| Crystal | Method | Remark | EBS − ET (broken-symmetry singlet vs triplet) [kJ/mol] |
|---|---|---|---|
| gaseous [Mo(OEt)5]2 | ωB97M(2)//PBE0-D3(BJ) | a ground state's spin is unsure | -0.3 |
| gaseous RuF6 | ωB97M(2)//PBE0-D3(BJ) | - | 28.3 |
| gaseous PtF4 | PBE0-D3(BJ) | spin-orbit coupling is treated only roughly | 23.6 |
| gaseous CoCp(CO)(OH2) | PBE0-D3(BJ) | a ground state's spin is unsure | 36.1 |